HSE predicts that neutral antisite Mo on the Ti sublattice (MoTi) (site 4 of 4) in orthorhombic Mo3Ti5 (No. 25) (32-site supercell) has an average DOS within approximately ±0.4 eV of the Fermi level of 1.011 states/eV per atom.
GW (G0W0@HSE06) gives monoclinic Zn2SrRb2SeS3 (No. 8) a computed VBM–CBM gap of 3.94 eV.
r²SCAN gives triclinic Rh3Ir7 (No. 2) a cell length a of 3.830 Å, a lattice constant b of 5.416 Å and a lattice constant c of 7.166 Å.
HISS predicts that a (100)-oriented surface of orthorhombic CaHOF (No. 31) (10.6 Å slab) has a computed VBM–CBM gap of 6.62 eV.